DFT results

PBEsol gives CrMo3Ru2 (R-3m, rhombohedral) (biaxially strained by +2.4% in the (11-20) plane) a V/N of 15 Å3/atom. PBEsol gives Sr3Ca3Co2CuAl3 (Cm, monoclinic) a V/N of 29 Å3/atom. r2SCAN predicts that BaIr (R-3m, rhombohedral) (under 6 GPa) has a V/N of 26 Å3/atom. r2SCAN gives MgAgNiAl (F-43m, cubic) a V/N of 15 Å3/atom.